{"formula": "non-crystalline In-Zn oxide of metal composition In:Zn = 2:1", "case": "In atom (bonded to 6 O; 2.87 Å from the defect) at an O vacancy holding one H (charge -1; as H on metal; the missing O was bonded to 3 In; nearest metals In at 1.5 Å, In at 2.1 Å, In at 2.4 Å, Zn at 2.4 Å and In at 3.6 Å)", "xc": "r2SCAN meta-GGA", "remark": "such values missed their lab check, which had only other elements; a learned potential made the glass; it may ionize in a larger cell; metals trap two of the electrons, and in HSE06 such forms are almost never as stable as charge +1; includes a lasting rearrangement of the glass", "C_Q (e²qQ/h) of ¹¹⁵In [MHz]": -147, "EFG tensor asymmetry": 0.68}
{"formula": "SiMe3(NHSiMe3) adsorbed on Mo(110), with half a layer of O in threefold hollows (2×1)", "case": "undissociated, 0.89 molecules/nm²", "xc": "r2SCAN+rVV10", "adsorbate charge state from Bader charge analysis (net charge, electron gain negative) [e]": 0.03, "ΔWF on adsorption [eV]": -0.49}
{"formula": "wurtzite InN", "sg": "P63mc", "case": "Co on In's site", "xc": "DD-RSH-CAM", "dNN(Co–N) at q = 0 [Å]": 1.99, "distance of the Co atom from the lattice site, charge 0 [Å]": 0.01}
{"formula": "cubic TiC", "sg": "Fm-3m, no. 225", "case": "random distribution of carbon vacancies, 2.9 defects per 100 lattice sites, i.e. 6% of the C sublattice", "xc": "r2SCAN on PBEsol geometries", "estimated relative weight of Ti states in the Fermi-level PDOS [%]": 80, "estimated relative weight of C states in the Fermi-level PDOS [%]": 20}